Computed values

HSE06 on r2SCAN+rVV10 geometries predicts that wurtzite Al0.67Sc0.33N with Be on 8.33% of the cation sites and O on 8.33% of the anion sites (stress-free, one quasi-random Al28Sc16Be4N44O4 cell) (remark: this method missed its lab check) has a theoretical energy gap (counting any defect levels) of 4.22 eV.

r2SCAN meta-GGA predicts that an Al–C defect pair (Al_In–C_O) in bixbyite In2O3 (charge +4, C1 symmetry, local vibrational mode: the 3rd highest of 7 found about its light atoms) (remark: further local modes may be missing) has a kinetic energy distribution (KED) fraction for the more strongly contributing of 2 O atoms located 1.28 Å from the defect C of 0.31, a fraction of the mode's kinetic energy on an O atom 1.28 Å from the defect's C (smaller fraction of 2 such atoms) of 0.29, a proportion of the vibrational mode's kinetic energy localised on the carbon of the defect of 0.20, a proportion of the vibrational mode's kinetic energy localised on the aluminum of the defect of 0.14 and a fraction of the mode's kinetic energy on one O atom 1.75 Å from the defect Al atom of 0.05.

transition-state theory on r2SCAN+rVV10 predicts that the etch step CH3Cl(g) → CH3 (on 3 Re) + Cl (on 3 Re) (CH3Cl breaking its C-Cl bond) on bare rhenium (0001) facet (1.05 nm^2 surface supercell) (remark: not checked against measurements) has a log10 of the surface reaction rate constant in s⁻¹ at 25 °C, from the adsorbed state of 6.5, a log10 of the surface reaction rate constant in s⁻¹ at 250 °C, from the adsorbed state of 9.4 and a log10 of the surface reaction rate constant in s⁻¹ at 600 °C, from the adsorbed state of 11.1.

transition-state theory on HSE06-D3(BJ)//r2SCAN+rVV10 predicts that MoOCl4 adsorbed on a full inhibitor layer of ethanol (bound by EtOH + OH* → C2H5O* + H2O; 3.4 per nm²), less one molecule per cell, on amorphous SiO2 film surface with an areal OH density of 4.1/nm² (simulation cell cross-section 1.45 nm²) (remark: not checked against measurements; one patch of a glass that a learned potential made; the slab has a lower form; with estimated vibrations) has an Arrhenius parameter Ea of molecular desorption at 400 °C of 1.06 eV, a common logarithm of k_des in s⁻¹ for the molecularly adsorbed species leaving intact at 250 °C of 8.0, a common logarithm of k_des in s⁻¹ for the molecularly adsorbed species leaving intact at 400 °C of 10.3 and a common logarithm of k_des in s⁻¹ for the molecularly adsorbed species leaving intact at 550 °C of 11.7.

GGA-PBEsol predicts that the band of the symmetric N-H stretch of NH2 bonded to Si (one mode per cell) at the reacting site after the step NH3(g) → NH2* + H* (at the two atoms of one dimer (bare Si and bare Si)) on clean Si(001)-(2×1) surface (supercell cross-section 2.4 nm²) (remark: the product may have lower forms) has a band position (harmonic approximation) of 3430 1/cm.

r2SCAN meta-GGA gives a Zn atom (with a share of the trapped electrons; neighbours O at 1.97, 2.00 and 2.01 Å; nearest metal In at 2.53 Å; 2.34 Å from the defect) at an O vacancy holding one H (charge -1; as H on metal; the missing O was bonded to 1 In, 1 Ga and 2 Zn; nearest metals Zn at 2.1 Å, In at 2.3 Å, Zn at 2.3 Å, Ga at 2.5 Å and Ga at 3.4 Å) in amorphous multicomponent oxide with In, Ga and Zn cations in a mole ratio of 1:1:2 (remark: a learned potential made the glass; metals trap two of the electrons, and in HSE06 such forms are almost never as stable as charge +1; includes a lasting rearrangement of the glass) an increase in s-electron count within the atomic sphere relative to the same atom without the defect of 0.05.

HSE06 on r2SCAN geometries gives an In atom (bonded to 5 O; 3.10 Å from the defect) at interstitial H (charge -1; as H on metal; nearest metals Ga at 1.6 Å, In at 2.9 Å, Zn at 2.9 Å, In at 3.1 Å and Zn at 3.1 Å) in low-density a-InGaZnO4 (ρ = 4.75 g/cm³) (remark: such values missed their lab check, which had only other elements; a learned potential made the glass; the structure isn't a minimum in HSE06; usually not the lowest form at this charge; includes a lasting rearrangement of the glass) a quadrupole coupling constant C_Q of ¹¹⁵In of 217 MHz.

HSE06 on r2SCAN geometries gives an O atom (bonded to 3 Ga at 1.86 to 1.87 Å) in amorphous Ga-Zn oxide (Ga:Zn = 5:1) (defect-free, quenched sample 2) (remark: such values missed their lab check; a learned potential made the glass) an oxygen-17 quadrupolar coupling C_Q of 5.78 MHz.

r2SCAN with semicore states predicts that a Zn atom (bonded to 4 O at 1.90 to 2.06 Å) (the lower in coupling of 2 such) in amorphous ternary oxide containing gallium and zinc in a mole ratio of 1 to 5 (melt-quench model no. 1, without defects) (remark: such values missed their lab check; a learned potential made the glass) has a nuclear quadrupole coupling constant C_Q of ⁶⁷Zn of -26.5 MHz.

rev-vdW-DF2 gives Ta in place of one Mo atom 2.3 Å below the Mo/Si-terminated tetragonal MoSi2(110) surface (remark: this method missed its lab check on pure metals) a formation energy of substitutional Ta on the Mo site (referenced to the elemental solids) of 0.41 eV and an energy change on moving the impurity to this site from an equivalent site 4.6 Å below the surface of -0.01 eV.

optB88-vdW//r2SCAN+rVV10 gives the reaction Ru(dmpd)2 → C14H21Ru* + H* (by C-H scission; Ru(dmpd)2 = bis(2,4-dimethylpentadienyl)ruthenium) at a full inhibitor layer of bis(dimethylamino)dimethylsilane (bound by SiMe2(NMe2)2 → SiC6H17N2* + ½ H2; 1.9 per nm²) on clean (0001) surface of ruthenium (simulation cell cross-section 1.57 nm²) (remark: not checked against measurements; the inhibitors move aside, over an unknown barrier) an ETS − E(separated reactants) of 1.32 eV, an activation barrier relative to the adsorbed state of 2.26 eV and a transition-state energy difference between the inhibited and uninhibited surfaces (inhibited − uninhibited, each at its best site) of 3.93 eV.

r2SCAN-D4//ωB97X-D3(BJ) predicts that the gas-phase dissociative electron attachment e⁻ + Ta(NtBu)(NMe2) → Ta(NMe2)⁻ + NtBu (remark: not checked against measurements) has a thermodynamic threshold energy at 0 K of 5.56 eV.

r2SCAN+rVV10 gives butanal adsorbed on bare TiN(100) (coverage 0.86 × 10¹⁴ cm⁻², molecular state) a deformation energy of the surface of 1.26 eV, a deformation energy of the adsorbate of 2.61 eV, an interaction energy of adsorbate and substrate frozen in their adsorbed geometries of -5.47 eV and a nonlocal vdW term of the adsorption energy of -0.39 eV.

RPBE//rev-vdW-DF2 gives cyclo[CCCHCHCH] adsorbed on the Ni-terminated (100) surface of δ-Ni2Si (lattice axes b < a < c) (remark: the same calculation in rev-vdW-DF2 missed its lab check) a formation energy referenced to gas-phase CH4 and H2 of 7.43 eV.

optB86b-vdW on r2SCAN geometries predicts that a Mo atom occupying a Ru lattice site (Mo_Ru) in cubic Ru-Ti compound RuTi (Pm-3m, no. 221) (remark: not checked against measurements) has a dissolution energy of Mo with elemental bulk Mo and Ru as reference states of 0.85 eV.

scalar-relativistic r2SCAN gives an isolated neutral B–Bi atom pair (most stable electronic state found, plus sign indicates excess positive charge on the Bi side) a dipole moment at a separation of 1.8 Å of 1.13 D and a dipole moment at a separation of 2 Å of 1.14 D.

r2SCAN+rVV10 gives the reaction Al-O + HF → Al-F + H-O of one molecule with one Al-O bond in amorphous Al2SiO5 (at one 1.72 Å bond picked for a low transition state, with the attacked Al bonded to 4 O, and the leaving O to 1 Si and 1 Al at an angle of 156° to the bond) (remark: this method missed its lab check on reaction energies; a learned potential made the glass; other bonds change too; the search is unsure in glasses with a metal; the molecule splits at another bond first; the attacked bond doesn't fully break) a change in Gibbs free energy on reaction at 1 bar per gaseous species and 25 °C of -1.01 eV, a change in Gibbs free energy on reaction at 1 bar per gaseous species and 400 °C of -0.39 eV and a change in Gibbs free energy on reaction at 1 bar per gaseous species and 900 °C of 0.40 eV.

HSE06 hybrid DFT gives P on C's site next to a vacancy of C in 4H-SiC (P63mc) (4H polytype, charge +2, spin 1/2, on the quasi-cubic site of C and the quasi-cubic site of C, about C1 symmetry, nucleus: Si with 2 C at 1.87 Å, 1 P at 2.21 Å and 1 Si at 2.63 Å, 3.23 Å from the atom with the most spin) (remark: the isotropic part lacks core polarization) an A_iso(²⁹Si) of -158 MHz and a silicon-29 dipolar hyperfine coupling constant (A∥ − A_iso)/2 of -15.1 MHz.

r2SCAN meta-GGA gives Y-doped, O-deficient tetragonal Hf0.5Zr0.5O2 (P42/nmc) with Y on 6.25% of cation sites and compensating vacancies on 1.56% of O sites (in-plane lattice fixed to the polar phase's (001) plane at +2% biaxial strain, most stable orientation of this phase, one Hf15Zr15Y2O63 special quasirandom structure) (remark: not checked against measurements; the tetragonal cell is distorted, and is tetragonal only on average) a shortest pseudocubic lattice parameter of 5.168 Å, a second-longest pseudocubic lattice parameter of 5.170 Å and a longest pseudocubic lattice parameter of 5.384 Å.

r2SCAN meta-GGA gives Ca on Sn's site in Zn2SnO4 (P4122) a number of unpaired electrons per defect of charge -1 of 1, a number of unpaired electrons per defect of charge -2 of 0.0 and a Ca local moment for q = -1 (PAW sphere) of -0.01 μB.

transition-state theory on PBE0-D3(BJ) gives the gas-phase reaction AlMe2(OiPr) + H2O → AlMe2(OH) + iPrOH (remark: not checked against measurements; the saddle lies below the separated products; the reactants first form a complex; the barrier from the reactants' complex may be much higher; at the collision or kT/h limit) a log10 k_eff (s⁻¹) per molecule at 100 Pa co-reactant pressure and 300 °C of 6.9.

PBEsol (partly with r2SCAN force constants) + T-matrix and Boltzmann transport predicts that interstitial Ti (Ti_i) in diamond (C) (1 × 10²⁰ neutral defects per cubic centimeter) (remark: the same calculation in r2SCAN missed its lab check; from a small supercell, whose images affect the defect strongly) has a LTC at 300 K with a 20 nm boundary MFP of 54.3 W/m-K, a LTC at 300 K with a 100 nm boundary MFP of 121 W/m-K and a LTC at 300 K with a 1000 nm boundary MFP of 219 W/m-K.

r2SCAN+rVV10 gives the band of the antisymmetric Hf-N stretch of N bonded to two C and Hf (mixed with the rock of CH3 bonded to N; one mode per cell) at the reacting site after the step N-H* + Hf(NMe2)4 → N-Hf(NMe2)3* + HNMe2 on AlN(10-10), with one NH2 on each top Al and one H on each top N (0.9 nm² cell) (remark: noisy force constants; the product may have lower forms; less sure, as it couples to atoms that were held) a band position (harmonic approximation) of 523 1/cm.

PBEsol ΔSCF on r2SCAN geometries predicts that interstitial Ir in monoclinic HfO2 (P21/c) (charge +3, atom: O with 1 Ir at 2.05 Å and 3 Hf at 2.13 to 2.22 Å, 2.0 Å from the defect) (remark: such values missed their lab check) has an O 1s core-level shift relative to the same site in the perfect crystal of 1.50 eV and an O 1s core-level shift with respect to the site-averaged pristine bulk value of 1.26 eV.

scalar-relativistic r2SCAN gives an isolated neutral Ge–Ru atom pair (head-on impact, CM-frame energies, lowest electronic state obtained) (remark: not checked against measurements) a minimum interatomic separation R_min in a collision at 1000 eV of 0.620 Å and a minimum interatomic separation R_min in a collision at 3000 eV of 0.4482 Å.

r2SCAN+rVV10 gives an Al(100) substrate with a pseudomorphic Zn coating an epitaxial strain relative to fcc (100) at the same volume per atom (positive = tensile) of 3.7 %.

vdW-DF2 gives PEt3 adsorbed on bare Cu(111) (coverage 0.67 per nm², intact) (remark: the same calculation in r2SCAN+rVV10 missed its lab check) an E_slab+ads − E_slab − E_ads,free of -1.12 eV.

rev-vdW-DF2 predicts that surface-bound CH2NH on silicon-terminated CoSi2(111) has a vibrational zero-point energy change accompanying adsorption of 0.09 eV, a net charge of the adsorbed species by Bader analysis of -1.16 e, a work function shift on adsorption at 1 adsorbate per 1.12 nm² of -0.56 eV and a harmonic ν_max of the adsorbate of 3349 1/cm.

r2SCAN+rVV10 gives OH adsorbed on a free monolayer of WSe2 (coverage 0.66 per nm², intact) a net charge of the adsorbed species by Bader partitioning of -0.35 e, an adsorption-induced vacuum level shift of 0.06 eV and an absolute net spin population of the adsorbate from Hirshfeld analysis of 0.50 μB.

r2SCAN + defect scattering theory gives a Cl atom occupying an Au lattice site (Cl_Au) in cubic Au-Al compound AuAl2 (Fm-3m, no. 225) (remark: not checked against measurements; spin-orbit coupling would change it) a dρ_0/dc (c → 0) of 15.8 μΩ cm per at.%.

DFT-LDA predicts that Ga0.75Sc0.25N (wurtzite), La content 4.17% of cation sites (unstressed, disorder represented by a single Ga34Sc12La2N48 quasirandom cell) (remark: not checked against measurements) has an a-axis lattice parameter of 3.274 Å and a c lattice parameter of 5.173 Å.

RPBE//r2SCAN+rVV10 predicts that the reaction PH3(g) + H* → PH2* + H2(g) (exchange with a surface group; the two bonds swap partners) at a surface Ge atom next to Ge on Si(001)-2x1:H (periodic surface cell, 2.36 nm²) (remark: not checked against measurements) has an Ea from the adsorbed state of 2.00 eV, a saddle-point energy relative to the separated reactants of 2.21 eV, a reverse barrier from the adsorbed products of 2.32 eV and an overall activation energy, largest rise from any state to a later one, with desorption included of 2.21 eV.